Task: estimate the RPBE//rev-vdW-DF2 result for MoBr2 in #64 (remark: on a k-mesh that can miss the band edges).
Answer: calculated band-gap energy 2.19 eV

Task: estimate the rev-vdW-DF2//r2SCAN+rVV10 result for the reaction Ca* + F* + SiCl4(g) → CaCl* + SiFCl3(g) at a top Ca atom (originally bonded to 7 F) on CaF2(111) slab (surface unit cell of 1.52 nm²) (remark: not checked against measurements).
Answer: ΔE of ligand uptake -0.59 eV

Q: What does optB88-vdW//r2SCAN+rVV10 give for the reaction Mo(PhEt)2 → Mo(PhEt)* + PhEt (Mo(PhEt)2 = bis(ethylbenzene)molybdenum) on amorphous TiO2 with 4.1 OH per nm² (1.46 nm² cell) (remark: not checked against measurements; one patch of a glass that a learned potential made)?
A: The reaction energy between isolated reactants and isolated products is -0.41 eV.

Q: What does ωB97M-V/SMD//B3LYP-D4 with no outer waters give for the aqueous conversion of [Co(C4H5O6)(H2O)4]⁺ (octahedral, quartet, ligand bound by 1 alcohol OH and 1 carboxyl O, protonated at alcohol O, carboxyl O and coordinated alcohol O) to [Co(C4H5O6)(H2O)5]⁺ (octahedral, quartet, ligand bound by 1 carboxyl O, protonated at alcohol O ×2 and carboxyl O) (balanced by liquid water; ligand, in any protonation state: L-tartrate) (remark: not checked against measurements)?
A: The change in standard Gibbs free energy at 25 °C is 9.6 kJ/mol.

Q: What does scalar-relativistic r2SCAN give for a neutral O atom interacting with a neutral Tc atom in vacuum (energy: CM frame, scattering: classical, potential: repulsive part, state: lowest found) (remark: not checked against measurements)?
A: The diffusion cross-section Q⁽¹⁾ at E = 100 eV is 2.45 Å², the diffusion cross-section Q⁽¹⁾ at E = 300 eV is 1.55 Å², the diffusion cross-section Q⁽¹⁾ at E = 1000 eV is 0.802 Å² and the diffusion cross-section Q⁽¹⁾ at E = 3000 eV is 0.363 Å².

Task: estimate the ωB97X-D3(BJ) result for gaseous Ta(NtBu)(NH2)⁺ (doublet, cation of: amido(tert-butylimido)tantalum).
Answer: stockholder (Hirshfeld) charge on Ta 0.95 e, Hirshfeld charge q(NtBu) 0.01 e, Hirshfeld partial charge on the amido ligand 0.04 e, Hirshfeld spin population on the Ta atom 1.02, Hirshfeld spin population of the tert-butylimido group -0.02 and Hirshfeld spin population ρs(amido) 0.00

Q: What does r2SCAN ΔSCF on r2SCAN+rVV10 geometries give for a C atom (bonded to 3 H and N; one of 2 alike) of intact adsorbed 1,3-dimethylimidazol-2-ylidene on clean Cu(111) (1.14 nm⁻² coverage) (remark: not checked against measurements; the hole is probably overscreened in this small cell)?
A: The core-level C 1s binding-energy shift (relative to C bonded to 3 H and N in gaseous IMe, after adding the adsorbate-free surface's work function) is -0.64 eV and the final-state (screening) part of the C 1s shift (relative to C bonded to 3 H and N in gaseous IMe, after adding the adsorbate-free surface's work function) is -2.42 eV.

Q: What does binary-encounter-Bethe (BEB) theory on Hartree-Fock orbitals with an ωB97M-V threshold give for gaseous GaMe(nBu) (name: butyl(methyl)gallium) (remark: not checked against measurements)?
A: The total electron impact ionisation cross-section at 50 eV is 16.2 Å², the total electron impact ionisation cross-section at 70 eV is 17.1 Å², the total electron impact ionisation cross-section at 100 eV is 16.5 Å², the total electron impact ionisation cross-section at 200 eV is 13.1 Å², the total electron impact ionisation cross-section at 500 eV is 7.81 Å² and the total electron impact ionisation cross-section at 1000 eV is 4.80 Å².

Task: estimate the r²SCAN result for interstitial H in amorphous In-Zn-O with an In/Zn atomic ratio of 1/2 (156-atom model no. 2) (remark: a learned potential made the glass; not checked against measurements).
Answer: average relative energy across all O sites, with the most stable configuration found as zero, charge +1 1.00 eV and SD of the energy over all O sites, q = +1 0.35 eV

Q: What does scalar-relativistic r2SCAN give for an isolated pair of neutral Na and Mn atoms (lowest electronic state found)?
A: The ε_HOMO(R = 0.45 Å) is -5.69 eV, the ε_HOMO(R = 0.5 Å) is -5.53 eV, the ε_HOMO(R = 0.6 Å) is -5.29 eV, the ε_HOMO(R = 0.7 Å) is -5.07 eV, the ε_HOMO(R = 0.8 Å) is -5.00 eV and the ε_HOMO(R = 0.9 Å) is -3.64 eV.

Q: What does r2SCAN+rVV10 give for acetylacetone (enol) adsorbed on α-cristobalite SiO2(101) with 4.9 Si-CH3 per nm² (coverage 0.61 per nm², reacted: C6H11O2 (with CH3 from the surface, on Si), 1 O-H bond opened and 1 O-H bond formed) (remark: not checked against measurements; other products may be lower)?
A: The reactive chemisorption energy, gas-phase reference (negative = exothermic) is -0.83 eV.

Task: estimate the GGA-PBEsol result for wz-AlN:B (25 at.% of cations) with B in unbroken [0001] columns (Al36B12N48 cell at its equilibrium lattice parameters) (remark: not checked against measurements).
Answer: a 2.985 Å and c lattice parameter 4.758 Å

Q: What does ωB97M-V//r2SCAN+rVV10 give for the reaction HfCl4 → HfCl3* + Cl* on hydroxylated m-ZrO2(-111) surface (4.5 bridging OH/nm²) (1.33 nm² surface unit cell) (remark: not checked against measurements; the product is barely a minimum)?
A: The adsorbed-product state energy with respect to the isolated reactants is -2.31 eV.

Task: estimate the ωB97M-V//ωB97X-D3(BJ) result for the gas-phase EI fragmentation SbF3 + e⁻ → [SbF2]⁺ + F + 2e⁻ (remark: not checked against measurements).
Answer: thermochemical onset at 0 K 13.59 eV

Task: estimate the ωB97M(2) with measured sublimation enthalpies result for the net deposition reaction IrF6 (g) + 3⁄2 SiH4 (g) -> Ir (s) + 3⁄2 SiF4 (g) + 3 H2 (g) (remark: the same calculation in ωB97M-V missed its lab check).
Answer: enthalpy change of the reaction at 298 K -15.05 eV

Q: What does r2SCAN ΔSCF on r2SCAN+rVV10 geometries give for a C atom (in CH3In; bonded to 3 H and In) of reacted InMe3 (split into CH3In (on W) and 2 × CH3 (on W)) on clean W(110) (0.88 nm⁻² coverage) (remark: its lab check passed, but had no case like this; other products may be lower; a charge-transfer final state, so the main line may lie higher)?
A: The C 1s XPS peak position on a Fermi-referenced binding-energy scale calibrated with one measured line is 283.54 eV.